Computed values

[optB88-vdW//rev-vdW-DF2] the reaction 2 Ni(tmeda)Cl2(g) + 8 SiHCl3(g) → Ni2Si(s) + 2 tmeda(g) + 7 SiCl4(g) + 4 H2(g), tmeda: tetramethylethylenediamine (remark: this method missed its lab check, putting depositions too far uphill): ΔE_elec of reaction = -2.75 eV, ΔG at 200 °C with each gas at 1 bar = -4.53 eV, ΔG at 300 °C with each gas at 1 bar = -4.83 eV, ΔG at 400 °C with each gas at 1 bar = -5.13 eV
[r2SCAN+rVV10//rev-vdW-DF2] the reaction Ir(acac)3(g) + 5/8 chd(g) → Ir(s) + 9/8 C6H6(g) + 29/8 CH3CHO(g) + 19/8 CH2CO(g), acac: acetylacetonate, chd: 1,3-cyclohexadiene (remark: this method missed its lab check, putting depositions too far uphill): ΔE_elec of reaction = 4.83 eV, ΔG at 200 °C with each gas at 1 bar = -0.37 eV, ΔG at 300 °C with each gas at 1 bar = -1.33 eV, ΔG at 400 °C with each gas at 1 bar = -2.27 eV
[rev-vdW-DF2] the reaction 37/4 RhSi(s) + [RhCl(CO)2]2(g) → 9/4 Rh5Si3(s) + 2 SiO2(s) + 4 C(s) + 1/2 SiCl4(g) (remark: this method missed its lab check, putting depositions too far uphill): ΔE_elec of reaction = -11.46 eV, ΔG at 200 °C with each gas at 1 bar = -10.29 eV, ΔG at 300 °C with each gas at 1 bar = -10.08 eV, ΔG at 400 °C with each gas at 1 bar = -9.85 eV
[rev-vdW-DF2] reaction Rh(hfac)(CO)2(g) + 4 O3(g) + 1/2 H2(g) → Rh(s) + CF3CHO(g) + CF2O(g) + 2 CO2(g) + 2 CO(g) + 4 O2(g) + HF(g), hfac: hexafluoroacetylacetonate (remark: this method missed its lab check, putting depositions too far uphill): ΔE_elec of reaction = -12.01 eV, ΔG at 200 °C with each gas at 1 bar = -16.19 eV, ΔG at 300 °C with each gas at 1 bar = -17.04 eV, ΔG at 400 °C with each gas at 1 bar = -17.87 eV
[RPBE//rev-vdW-DF2] reaction MoOCl4(g) + 3/2 N2H4(g) → Mo(s) + 3/2 N2(g) + 4 HCl(g) + H2O(g) (remark: this method missed its lab check, putting depositions too far uphill): ΔE_elec of reaction = 0.08 eV, ΔG at 200 °C with each gas at 1 bar = -3.07 eV, ΔG at 300 °C with each gas at 1 bar = -3.62 eV, ΔG at 400 °C with each gas at 1 bar = -4.16 eV
[rev-vdW-DF2] the reaction 3 MoH2Cp2(g) + 4/3 SiH3Cl(g) → Mo3Si(s) + 1/3 SiCl4(g) + 6 CpH(g) + 2 H2(g) (remark: this method missed its lab check, putting depositions too far uphill): ΔE_elec of reaction = -0.86 eV, ΔG at 200 °C with each gas at 1 bar = -3.68 eV, ΔG at 300 °C with each gas at 1 bar = -4.30 eV, ΔG at 400 °C with each gas at 1 bar = -4.90 eV
[RPBE//rev-vdW-DF2] reaction 2 [AlCl3]2(g) + 1/2 [ScCl3]2(g) + 6 H2(g) → Al3Sc(s) + AlCl3(g) + 12 HCl(g) (remark: this method missed its lab check, putting depositions too far uphill): ΔE_elec of reaction = 13.92 eV, ΔG at 200 °C with each gas at 1 bar = 10.75 eV, ΔG at 300 °C with each gas at 1 bar = 10.10 eV, ΔG at 400 °C with each gas at 1 bar = 9.47 eV
[rev-vdW-DF2] reaction 4 RuAl(s) + Ru(acac)2(CO)2(g) → 2 Al2O3(s) + 5 Ru(s) + 17/2 C(s) + 7/2 CH4(g), acac: acetylacetonate (remark: this method missed its lab check, putting depositions too far uphill): ΔE_elec of reaction = -18.55 eV, ΔG at 200 °C with each gas at 1 bar = -19.09 eV, ΔG at 300 °C with each gas at 1 bar = -19.15 eV, ΔG at 400 °C with each gas at 1 bar = -19.19 eV